Calculated properties

Calculations on an N atom (bonded to 3 Si at 1.66 to 1.76 Å; 5.3 Å from the defect's centre; 5.4 Å into the amorphous Si3N4 from the interface at the metal face (0001) of Al0.25Ga0.75N) at an N vacancy (charge -1; 3.7 Å into the amorphous Si3N4 from the interface at the N face (000-1) of Al0.25Ga0.75N) in a stack of Al0.25Ga0.75N capped with Si3N4 on its polar surfaces with HSE (remark: one small model of the interface) yield an intrinsic-atomic-orbital (IAO) charge of N (ground state) of -1.11 e.

Calculations on an N atom (bonded to 1 H at 1.01 Å and 2 Si at 1.72 to 1.74 Å; bonded to the added H; 4.5 Å into the amorphous Si3N4 from the interface) at interstitial H (charge +1; 4.2 Å into the amorphous Si3N4 from the interface) in a stack of Si3N4/Si(001) with HSE (remark: one small model of the interface) yield an intrinsic-atomic-orbital (IAO) charge of N (ground state) of -1.03 e.

Calculations on an N atom (bonded to 4 Ga at 1.93 to 1.97 Å; 3.2 Å from the defect's centre; 6.1 Å into the GaN from the interface at the N face (000-1) of GaN) at an N vacancy (charge +1; 6.2 Å into the GaN from the interface at the N face (000-1) of GaN) in a stack of coherently strained Al0.25Ga0.75N on GaN(0001) with HSE (remark: one small model of the interface; the alloy is an ordered stand-in) yield an intrinsic-atomic-orbital (IAO) charge of N (ground state) of -0.84 e.

Calculations on an added N atom (bonded to 2 O at 1.20 to 1.26 Å and 1 Zn at 2.01 Å; 1.6 Å into the amorphous InGaZnO4 from the interface) at N on O's site with added H (charge +6; 0.2 Å into the amorphous InGaZnO4 from the interface) in a stack of amorphous SiO2 on amorphous InGaZnO4 (model 2) with HSE (remark: one small model of the interface; includes a wider rearrangement of the stack; an unsure alignment) yield an intrinsic-atomic-orbital (IAO) charge of N (ground state) of 0.23 e.

With HSE, we obtain for an N atom (bonded to 2 Al at 1.80 Å and 1 Ga at 1.85 Å; 0.0 Å from the defect's centre; 1.1 Å into the Al0.25Ga0.75N from the interface at the N face (000-1) of Al0.25Ga0.75N) at an N dangling bond (backed by two Al and one Ga) (charge -1; 1.1 Å into the Al0.25Ga0.75N from the interface at the N face (000-1) of Al0.25Ga0.75N) in a stack of SiO2 on the polar faces of Al0.25Ga0.75N (remark: one small model of the interface) an intrinsic-atomic-orbital (IAO) charge of N (ground state) of -1.06 e.